Simulation summary

PET-OMAD-S (machine-learned potential) gives hexagonal Hf2N2S (space group P63/mmc) a wavenumber of the lowest-lying optical phonon at the Brillouin zone centre (negative if imaginary) of 50.94 1/cm. PBE+D3 gives rhombohedral As2CdK4 (space group R-3m) a wavenumber of the lowest-lying optical phonon at the Brillouin zone centre (negative if imaginary) of 32.01 1/cm. PET-OMat-S (machine-learned potential) gives tetragonal ordered Hf0.5Zr0.5N (space group P4/mmm) a wavenumber of the lowest-lying optical phonon at the Brillouin zone centre (negative if imaginary) of 169.4 1/cm. GFN1-xTB (tight binding) predicts that anti-CdI2-type OTi2 (space group P-3m1) has a wavenumber of the lowest-lying optical phonon at the Brillouin zone centre (negative if imaginary) of 156.5 1/cm. PBE gives PbCdSe2 (space group R3m) a wavenumber of the lowest-lying optical phonon at the Brillouin zone centre (negative if imaginary) of 16.56 1/cm. PBEsol predicts that tetragonal ordered Cd0.2Mg0.8O (space group I-4m2) has a wavenumber of the lowest-lying optical phonon at the Brillouin zone centre (negative if imaginary) of 72.91 1/cm, an average high-frequency dielectric constant of 3.561 and a zero-frequency electronic refractive index (directional average) of 1.887. MACE-MPA-0 (machine-learned potential) gives tetragonal ordered W0.75Mo0.25O3 (space group P4) (+1.5% biaxial strain in the (001) plane) a wavenumber of the lowest-lying optical phonon at the Brillouin zone centre (negative if imaginary) of -173.2 1/cm. vdW-DF predicts that trigonal OSSn (space group P3m1) (on the lattice of PtOS) has a wavenumber of the lowest-lying optical phonon at the Brillouin zone centre (negative if imaginary) of 263.5 1/cm. PBE gives monoclinic ordered AlP0.5As0.5 (space group Pm) (+1.6% uniaxial strain along [010]) a wavenumber of the lowest-lying optical phonon at the Brillouin zone centre (negative if imaginary) of 72.89 1/cm, an average high-frequency dielectric constant of 8.839 and a zero-frequency electronic refractive index (directional average) of 2.973. PET-MAD-S 1.6 (machine-learned potential) predicts that orthorhombic AgAl2Cu (space group Pmm2) has a wavenumber of the lowest-lying optical phonon at the Brillouin zone centre (negative if imaginary) of 82.72 1/cm. PET-MAD-S 1.6 (machine-learned potential) gives trigonal ordered CdS0.75Te0.25 (space group P3m1) a wavenumber of the lowest-lying optical phonon at the Brillouin zone centre (negative if imaginary) of 29.56 1/cm. PBE gives Sr2CaO3 (space group P-3m1) (+2.4% biaxial strain in the (0001) plane, other dimensions held) a wavenumber of the lowest-lying optical phonon at the Brillouin zone centre (negative if imaginary) of 86.10 1/cm, an average high-frequency dielectric constant of 3.808, a zero-frequency electronic refractive index (directional average) of 1.951 and a birefringence Δn (n_e − n_o) of -0.011.